First-principles data

According to r²SCAN, Ba2CaMg9 (#166) has a real part of the dielectric function at 633 nm of -10 and an imaginary part of the relative permittivity at 633 nm of 13.
At the r²SCAN shifted to the HSE06 gap + spin-orbit coupling level, RbTl3Cl4 (#65) shows a photon energy hν at the 1 per micron onset of direct absorption of 3.14 eV, a theoretical E_onset − E_g of 0.04 eV, a photon energy hν at the 10 per micron onset of direct absorption of 4.06 eV, an α_dir(589 nm) of 0.00 per μm and a theoretical maximum power conversion efficiency of a 0.5 μm thick solar cell from direct absorption of 3.1 %.
At the r²SCAN level, CaCrOTe2 (#12) shows a D(E_F) with spin-orbit interaction of 0.32 per eV per atom.
At the r²SCAN level, PtAg6Au5 (C2/m) shows a Pt 5d PDOS at E_F (states/eV/Pt atom) of 0.38, an Ag 4d PDOS at E_F (states/eV/Ag atom) of 0.035 and an Au 5d PDOS at E_F (states/eV/Au atom) of 0.091.
At the r²SCAN+rVV10 level, CaGaAlSe4 (#125) shows a Pugh's ductility index (B/G) of 1.73, a longitudinal elastic wave velocity (v_l) of 4.03 km s⁻¹, a transverse wave speed c_T of 2.30 km s⁻¹, an average sound velocity of 2.56 km s⁻¹, a Debye temperature of 261 K and a minimum lattice thermal conductivity of 0.57 W/(m K).
According to r²SCAN, Mo3B2 (#127) has a formation energy of -0.40 eV per atom.
At the r²SCAN+rVV10 level, C10H6Cd2O10 (#15) shows a bulk modulus of 39 GPa.
According to r²SCAN+U, TlYCu2F8 (#97) has a mean atoms-in-molecules (AIM) basin volume for Tl of 26.9 Å3, a mean atoms-in-molecules (AIM) basin volume for Y of 11.8 Å3, a mean atoms-in-molecules (AIM) basin volume for Cu of 11.2 Å3 and a mean atoms-in-molecules (AIM) basin volume for F of 13.9 Å3.
At the r²SCAN level, LaIrP (I41md) shows a mean atoms-in-molecules (AIM) basin volume for La of 20.1 Å3, a mean atoms-in-molecules (AIM) basin volume for Ir of 22.9 Å3 and a mean atoms-in-molecules (AIM) basin volume for P of 19.0 Å3.
According to r²SCAN, TlNpNbO6 (#163) has an atomic volume of 17.6 Å3/atom.
At the r²SCAN+rVV10 level, (NH4)2SrFe(CN)6 (P21/c) shows a VB1–VB2 splitting of 0.00 eV.
According to r²SCAN+rVV10 shifted to the HSE06 gap, Sr5CaBr12 (#12) has a long-wavelength refractive index of 1.74, an optical permittivity ε_opt of 3.03, a refractive index n (λ = 589 nm) of 1.77, a static electronic birefringence of 0.035, a birefringence at 589 nm of 0.037 and an Abbe coefficient of 35.